First-principles data

Q: What does r2SCAN+rVV10 shifted to the HSE06 gap give for AgIn3Se5 (space group P1)?
A: The refractive index at 589 nm (nearly perpendicular to the ac plane) is 2.95, the refractive index at 589 nm (at 26° from a) is 2.96 and the refractive index at 589 nm (at 3° from c) is 3.02.

Q: What does r2SCAN+U+rVV10 shifted to the HSE06 gap give for MgMn5FeO12 (space group P1)?
A: The refractive index at 589 nm (nearly perpendicular to the ab plane) is 2.13, the refractive index at 589 nm (at 42° from b) is 2.59 and the refractive index at 589 nm (at 13° from a) is 2.60.

Q: What does r2SCAN shifted to the HSE06 gap give for Sr2TaO3N (space group Cmcm)?
A: The refractive index at 589 nm (along a) is 2.13, the refractive index at 589 nm (along b) is 2.28 and the refractive index at 589 nm (along c) is 2.74.

Task: estimate the r2SCAN shifted to the HSE06 gap result for BiMg2O2(AsO4) (space group Cmcm).
Answer: refractive index at 589 nm (along a) 1.91, refractive index at 589 nm (along b) 1.86 and refractive index at 589 nm (along c) 1.94

Task: estimate the r2SCAN shifted to the HSE06 gap result for Li2ZnGeO4 (space group Pc).
Answer: refractive index at 589 nm (perpendicular to the ab plane) 1.73, refractive index at 589 nm (along b) 1.74 and refractive index at 589 nm (along a) 1.75

Q: What does r2SCAN+U shifted to the HSE06 gap give for Cr(PO4)F (space group P-1)?
A: The refractive index at 589 nm (at 13° from c) is 2.13, the refractive index at 589 nm (nearly perpendicular to the ac plane) is 2.93 and the refractive index at 589 nm (at 7° from a) is 3.36.

Q: What does r2SCAN+U shifted to the HSE06 gap give for wattersite Hg5CrO6?
A: The refractive index at 589 nm (at 18° from a) is 2.49, the refractive index at 589 nm (at 10° from c) is 2.60 and the refractive index at 589 nm (along b) is 2.93.

Task: estimate the r2SCAN+U shifted to the HSE06 gap result for PbCdCoO4 (space group Imma).
Answer: refractive index at 589 nm (along a) 2.40, refractive index at 589 nm (along b) 2.51 and refractive index at 589 nm (along c) 2.51

Q: What does r2SCAN shifted to the HSE06 gap give for NaGdO2 (space group I41/amd)?
A: The refractive index at 589 nm (across c) is 1.89 and the refractive index at 589 nm (along c) is 1.93.

Q: What does r2SCAN+U shifted to the HSE06 gap give for MgMn5Cr(PO4)6 (space group P1)?
A: The refractive index at 589 nm (at 59° from a) is 1.75, the refractive index at 589 nm (at 46° from b) is 1.82 and the refractive index at 589 nm (at 35° from a) is 1.90.

Q: What does r2SCAN shifted to the HSE06 gap give for GaAl2CrS6 (space group C2/c)?
A: The refractive index at 589 nm (at 3° from a) is 2.73, the refractive index at 589 nm (along b) is 2.79 and the refractive index at 589 nm (nearly perpendicular to the ab plane) is 2.81.

Q: What does r2SCAN shifted to the HSE06 gap with spin–orbit coupling give for BiZnInF6 (space group P312)?
A: The refractive index at 589 nm (across c) is 1.81 and the refractive index at 589 nm (along c) is 1.78.

Q: What does r2SCAN+U shifted to the HSE06 gap give for NaCr2Cl6 (space group C2/m)?
A: The refractive index at 589 nm (along b) is 1.73, the refractive index at 589 nm (nearly perpendicular to the ab plane) is 1.91 and the refractive index at 589 nm (at 5° from a) is 2.00.

Task: estimate the r2SCAN+rVV10 shifted to the HSE06 gap result for rutile-type CaBr2 (space group P42/mnm).
Answer: refractive index at 589 nm (across c) 1.76 and refractive index at 589 nm (along c) 1.79

Task: estimate the r2SCAN+rVV10 shifted to the HSE06 gap result for C2H6Te2 (space group C2/c).
Answer: refractive index at 589 nm (at 6° from c) 2.13, refractive index at 589 nm (along b) 2.17 and refractive index at 589 nm (nearly perpendicular to the bc plane) 4.23

Q: What does r2SCAN shifted to the HSE06 gap give for SrSn2F11 (space group Cmmm)?
A: The refractive index at 589 nm (along a) is 1.37, the refractive index at 589 nm (along b) is 1.43 and the refractive index at 589 nm (along c) is 1.38.